First-principles data

CH3C(CH2)NH2* on Al/Cu-terminated η2-CuAl(001), Miller indices in the b < c < a setting by optB88-vdW//rev-vdW-DF2 (remark: the same calculation in rev-vdW-DF2 missed its lab check on binding energies) -> harmonic free energy of adsorption at 10 Pa (200 °C) -0.67 eV, harmonic free energy of adsorption at 10 Pa (300 °C) -0.37 eV, harmonic free energy of adsorption at 10 Pa (400 °C) -0.07 eV
Nb in Im-3m, Cr migration by the vacancy mechanism, path: the lowest for long-range travel, on Nb's site, paired with a vacancy of Nb by r2SCAN meta-GGA (remark: an unconfirmed saddle; the same calculation in PBEsol missed its lab check) -> lowest principal value of the saddle's elastic dipole less the ground state's orientation average (positive if it expands the crystal) -3.1 eV, middle principal value of the saddle's elastic dipole less the ground state's orientation average (positive if it expands the crystal) 6.2 eV, highest principal value of the saddle's elastic dipole less the ground state's orientation average (positive if it expands the crystal) 6.2 eV
zinc-blende InP in F-43m, no. 216, antimony interstitial (Sb(i)), most stable configuration on the diffusion path by r2SCAN meta-GGA (remark: a rival form or path lies close; this method missed its lab check) -> isotropic principal value of the elastic dipole (positive if it expands the crystal) (charge +3, Fermi level at the valence band top) 17.6 eV
amorphous In-Ga-Zn-O (In:Ga:Zn = 1:1:4), O atom (bonded to 1 In and 2 Zn; 3.42 Å from the defect) at interstitial H (charge +1; as a hydroxyl; nearest metals Zn at 2.4 Å, Zn at 2.5 Å, Zn at 2.5 Å, Zn at 2.7 Å and In at 3.2 Å) by r2SCAN meta-GGA (remark: not checked against measurements; a learned potential made the glass; without the cell's charged background, about 0.2 eV higher per unit of positive charge; with the core hole its sign may differ) -> initial-state O 1s binding-energy shift (relative to its element's mean in the defect-free film) -0.04 eV, initial-state O 1s binding-energy shift (relative to the same atom without the defect) 0.09 eV
HfO2 in Pca21, C on O's site next to a vacancy of O, charge +2, at a 3-fold site of O, C1 symmetry, local vibrational mode: the only one, an asymmetric O-C-Hf stretch by PBEsol at r2SCAN's lattice (remark: its lab check passed, but had no case like this) -> harmonic wavenumber 922 cm-1
alpha-quartz SiO2 in P3_221, no. 154, fluorine–carbon complex (FO–CO), net spin moment: 0 μB for charge +1, 1 μB for charge 0 by HISS (remark: such values missed their lab check) -> emission width at 0 K (electron capture at charge +1) 0.68 eV, emission width at 0 K (hole capture at charge 0) 0.63 eV
clean Ge(100)-p(2×2) with buckled dimers, surface Ge atom (bonded to 3 Ge, and to N of the adsorbate; 0.6 Å below the adsorbate-free surface's top heavy atom; one of 2 alike) beside intact adsorbed Ti(NMe2)4, adsorbed at an areal density of 0.78/nm² by r2SCAN+rVV10 -> shortest bond length Ge-Ge 2.45 Å, longest bond length Ge-Ge 2.50 Å, bond length Ge-N (to the adsorbate) 2.01 Å
interstitial Ni in amorphous ZrSiO4, averaged over cells with only the lowest-energy site of each counted by r2SCAN+rVV10 on r2SCAN geometries (remark: not checked against measurements; a learned potential made the glass; charge or spin leaves the guest in some cells; an electronic state is unsure; inside a band) -> transition level above valence band (+3/+2) -0.04 eV
W(110) with 0.5 ML O in threefold hollows, (2×1), recoil ejection of W from the surface, W kicked along the outward surface normal, bonded to the surface by 10 W-W and 1 W-O bonds, 1.20 Å beneath the topmost atom, 1.13 nm² supercell, T = 0 K by PBEsol on r2SCAN geometries (remark: the same calculation in r2SCAN missed its lab check on differences between elements' cohesive energies; the free atom's calculated spin isn't the real one's) -> frozen-atom removal energy (to take neutral W far away with every atom frozen) 11.32 eV
Pt(111)-p(2×2)-O with 0.25 ML O in fcc hollow sites, reaction Pt(MeCp)Me3 → C9H15Pt* + H* (dissociative adsorption), slab model with a 1.07 nm² lateral cell by rev-vdW-DF2//r2SCAN+rVV10 (remark: r2SCAN+rVV10 missed its lab check on barriers; its electronic state is in doubt) -> activation barrier (from the adsorbed state) 1.07 eV, transition-state energy (relative to the separated reactants) 0.00 eV, reverse barrier 0.48 eV, overall barrier (largest rise from any state to a later one) 1.07 eV
SiCH3* + H* → CH4* + Si* on an Co/Si-terminated CoSi2(110) slab by rev-vdW-DF2 (remark: this method missed its lab check) -> activation barrier from the separately adsorbed reactants 2.12 eV
the gas-phase dissociative electron attachment e⁻ + Nb(SiMe3)F4 → Nb(SiMe3)F3⁻ + F by ωB97M-V//ωB97X-D3(BJ) (remark: not checked against measurements) -> thermochemical threshold energy at 0 K 3.86 eV
NiSi in Pnma, randomly placed Cl atoms on Si sites, 3.1 per 100 lattice sites, or 6% of the Si sites, atoms at rest, averaged over directions by PBEsol + Kubo-Greenwood -> residual resistivity 80.2 μΩ cm, residual resistivity per defect concentration 26 μΩ cm per % of sites
carbon dangling bond (three silicon neighbors) with added hydrogen near the interface between SiO2 and the polar faces of 4H-SiC (model 3), d = 0.9 Å into 4H-SiC, interface 2: SiO2/C-face 4H-SiC(000-1) by r2SCAN meta-GGA (remark: one site in one model; a lower structure may be missing; the same calculation in HSE06 missed its lab check) -> binding energy (positive if bound) relative to interstitial H 5.0 Å into the 4H-SiC (Fermi level at the VBM of 4H-SiC) 2.98 eV, binding energy (positive if bound) relative to interstitial H 5.0 Å into the 4H-SiC (Fermi level at mid-gap of 4H-SiC) 4.28 eV, binding energy (positive if bound) relative to interstitial H 5.0 Å into the 4H-SiC (Fermi level at the CBM of 4H-SiC) 2.06 eV
gas-phase formation of MoOI4 and HCl from MoOClI3 and HI by protonolysis by transition-state theory with Eckart tunneling on r2SCAN-D4//ωB97X-D3(BJ) (remark: the same calculation in ωB97M-V missed its lab check on rates; part of the path wasn't followed, so the barrier may be higher) -> log10 of the rate constant in cm³ molecule⁻¹ s⁻¹ (100 °C, high-pressure limit) -18.8, log10 of the rate constant in cm³ molecule⁻¹ s⁻¹ (200 °C, high-pressure limit) -17.8, log10 of the rate constant in cm³ molecule⁻¹ s⁻¹ (300 °C, high-pressure limit) -17.2, log10 of the rate constant in cm³ molecule⁻¹ s⁻¹ (400 °C, high-pressure limit) -16.7
monoclinic ZrO2 in P2_1/c, no. 14, fluorine–fluorine complex (F(i)–F(O)), charge +1, spin 1/2, on the O site with 3 Zr at a mean 2.09 Å, about C1 symmetry, nucleus: Zr with 7 O at 2.06 to 2.27 Å, 2.16 Å from the atom with the most spin by r2SCAN on HSE06 geometries -> quadrupole coupling eQVzz/h of ⁹¹Zr 16.9 MHz, net spin on the atom (in its Voronoi cell) -0.016 electrons
hexagonal BN, hydrogen–vacancy complex (H(i)–V(B)), at the measured lattice, charge -2, atom: N with 2 B at 1.38 Å, 1.5 Å from the defect by PBEsol ΔSCF on r2SCAN geometries (remark: such values missed their lab check) -> core-level N 1s binding-energy shift (relative to the perfect crystal) -4.30 eV
β-Si3N4(0001) with 6.0 NH2 and 6.0 NH per nm², reaction B-N-H* + SiH2Cl2 → B-N-SiH2Cl* + HCl (next cycle's ligand exchange; following N-H* + BCl3 → N-BCl2* + HCl and then N-BCl2* + NH3 → N-BCl(NH2)* + HCl and then N-BCl(NH2)* + NH3 → N-B(NH2)2* + HCl; the grafted B is bonded to one NH of the surface), 1.50 nm² cell by transition-state theory on HSE06-D3(BJ)//r2SCAN+rVV10 (remark: r2SCAN+rVV10 missed its lab check on barriers; the products lie above the transition state) -> log10 of the rate of crossing the barrier in s⁻¹ (from the gas at 1 Torr, per free site, 100 °C) 2.8, log10 of the rate of crossing the barrier in s⁻¹ (from the gas at 1 Torr, per free site, 200 °C) 2.4, log10 of the rate of crossing the barrier in s⁻¹ (from the gas at 1 Torr, per free site, 300 °C) 2.1, log10 of the rate of crossing the barrier in s⁻¹ (from the gas at 1 Torr, per free site, 400 °C) 2.0, log10 of the rate constant of crossing the barrier in s⁻¹ (from the adsorbed state, 100 °C) 5.9, log10 of the rate constant of crossing the barrier in s⁻¹ (from the adsorbed state, 200 °C) 7.3
O4 Si1 Zr1 in I4_1/amd, no. 141, hydrogen–phosphorus complex (H(i)–P(Si)), Cs-symmetric defect, net charge 0 by HSE06 at r2SCAN's lattice -> bond length P-H (at the defect) 1.389 Å
Cu-for-Si substitution at the CoSi2(111)/3C-SiC(111) coincidence-lattice interface with Si/Si terminations, solute on an Si site 2.3 Å from the interface, one per 1.10 nm², 9:13 cell match, 13.9° rotation, SiC strain 1.5% and 1.5% by r2SCAN meta-GGA (remark: not checked against measurements; an idealized interface, with no sites tried inside the SiC) -> segregation energy from a substitutional site in bulk CoSi2 (negative if bound) -0.41 eV
rock-salt TaC, V(C)-mediated B(C) diffusion, path: the lowest for long-range travel by r2SCAN meta-GGA (remark: not checked against measurements) -> migration barrier 4.33 eV
aqueous cleavage of the Si-H bond of SiF3-H by F⁻ with NH4⁺, associative mechanism, 3 additional explicit waters, preformed etchant complex at 1 mol/L by ωB97M-V/C-PCM//B3LYP-D4 (remark: this method missed its lab check) -> Gibbs energy barrier at 25 °C (largest rise from the reactants or any minimum reached first) 69.0 kJ/mol, log10 of the Eyring rate per bond in s⁻¹ (25 °C, 1 mol/L of preassociated etchant) 0.7
β-Ga2O3 in C2/m, no. 12, bismuth incorporated on the gallium sublattice (BiGa), octahedral Ga site, neutral charge state, directionally averaged by PBEsol (partly with r2SCAN force constants) + T-matrix and Boltzmann transport (remark: the same calculation in r2SCAN missed its lab check) -> threshold defect concentration (lowering the lattice thermal conductivity at 300 K by 10%) 1.3e+19 cm⁻³, threshold defect concentration (lowering the lattice thermal conductivity at 300 K by 50%) 2.5e+20 cm⁻³
a-InGaZnO4 model prepared by cooling at 270 K/ps, O atom (bonded to 1 In, 1 Ga and 2 Zn; 2.75 Å from the defect) at interstitial H (charge +1; as a hydroxyl; nearest metals Zn at 2.3 Å, Zn at 2.5 Å, Ga at 2.7 Å, Ga at 3.0 Å and In at 3.0 Å) by r2SCAN meta-GGA (remark: not checked against measurements; a learned potential made the glass; without the cell's charged background, about 0.2 eV higher per unit of positive charge; with the core hole its sign may differ) -> initial-state O 1s binding-energy shift (relative to its element's mean in the defect-free film) 0.89 eV, initial-state O 1s binding-energy shift (relative to the same atom without the defect) 0.52 eV
amorphous In-Ga-Zn oxide (In:Ga:Zn = 2:3:1), O atom (bonded to 2 In and 1 Ga; 2.46 Å from the defect) at interstitial H (charge +1; as a hydroxyl; nearest metals Ga at 2.4 Å, Ga at 2.5 Å, Ga at 3.2 Å, Ga at 3.2 Å and In at 3.5 Å) by HSE06 on r2SCAN geometries (remark: such values missed their lab check; a learned potential made the glass; includes a lasting rearrangement of the glass) -> quadrupole coupling C_Q of ¹⁷O 4.55 MHz
amorphous indium gallium oxide with an atomic In:Ga ratio of 2:1, O atom (bonded to 4 In; 3.13 Å from the defect) at interstitial H (charge -1; as a hydroxyl; nearest metals Ga at 2.6 Å, In at 2.7 Å, In at 2.7 Å, In at 2.8 Å and Ga at 3.0 Å) by r2SCAN meta-GGA (remark: not checked against measurements; a learned potential made the glass; it may ionize in a larger cell; metals trap two of the electrons, and in HSE06 such forms are almost never as stable as charge +1; without the cell's charged background, about 0.2 eV higher per unit of positive charge; with the core hole its sign may differ) -> initial-state O 1s binding-energy shift (relative to its element's mean in the defect-free film) 0.19 eV, initial-state O 1s binding-energy shift (relative to the same atom without the defect) -0.14 eV
HfO2 on Al2O3 (both amorphous), Al atom (bonded to 1 H at 1.77 Å and 4 O at 1.81 to 1.87 Å; bonded to the added H; 5.3 Å into the amorphous Al2O3 from the other interface) at interstitial H (charge -1; 4.7 Å into the amorphous Al2O3 from the interface) in a stack by HSE06 ΔSCF (remark: atoms' shifts narrowly missed their lab check; one small model of the interface; the frozen core made Al's shifts 12% off in test molecules) -> core-level Al 2p binding-energy shift (relative to the mean line inside the amorphous Al2O3 without the defect) -0.48 eV
amorphous In-Zn oxide (In:Zn = 1:2), Zn atom (bonded to 5 O; to 6 O without the defect; 3.41 Å from the defect) at interstitial H (charge -1; as a hydroxyl; nearest metals Zn at 2.2 Å, Zn at 2.4 Å, Zn at 2.5 Å, Zn at 2.5 Å and Zn at 2.6 Å) by r2SCAN meta-GGA (remark: such values missed their lab check; a learned potential made the glass; it may ionize in a larger cell; metals trap two of the electrons, and in HSE06 such forms are almost never as stable as charge +1; includes a lasting rearrangement of the glass) -> quadrupole coupling C_Q of ⁶⁷Zn 18.2 MHz, field-gradient asymmetry η 0.86
C in Fd-3m, no. 227, sulfur–boron complex (SC–BC), most favourable atomic arrangement for each defect charge by DD-r2SCAN -> transition level above valence band (0/-1) 5.04 eV, pressure coefficient of the transition level's height above the valence band (0/-1) 5 meV/GPa, pressure coefficient of the transition level's depth below the conduction band (0/-1) 0 meV/GPa
diamond cubic Si in Fd-3m, Sb on Si's site next to Se on Si's site, in its lowest form at each charge by r2SCAN meta-GGA (remark: the pair may not be bound) -> relaxation volume (charge +2, Fermi level at the valence band top) 18.6 Å³, relaxation volume (charge +2, Fermi level at the conduction band bottom) 13.0 Å³, slope of the formation energy with tensile biaxial strain in the (001) plane (charge +2, Fermi level at the valence band top) -142 meV/%, slope of the formation energy with tensile strain under uniaxial stress along [110] (charge +2, Fermi level at the valence band top, minimum over orientations) -92 meV/%, slope of the formation energy with tensile strain under uniaxial stress along [110] (charge +2, Fermi level at the valence band top, maximum over orientations) -42 meV/%
Al1 Sc1 in Pm-3m, no. 221, copper incorporated on the aluminum sublattice (CuAl) by r2SCAN meta-GGA -> Bader charge of Cu -1.26 e, magnetic moment of Cu 0 μB, relaxation volume -2.6 Å³, shortest Cu-Sc distance 2.82 Å, shortest Cu-Al distance 3.31 Å
bare Ti(0001) slab, Mo atom (in C4MoO4; bonded to 4 C, and to 2 Ti of the surface) of reacted Mo(CO)6 (split into C4MoO4 (on Ti), C (on Ti), O (on Ti) and CO (on Ti)), adsorbed at an areal density of 0.84/nm² by PBEsol ΔSCF on r2SCAN+rVV10 geometries (remark: its lab check passed, but had no case like this; its calibration, in a metal, may not carry over; other products may be lower; less sure for a transition metal in a compound) -> core-level Mo 3d5/2 binding energy (from the Fermi level, calibrated to one measured line) 227.79 eV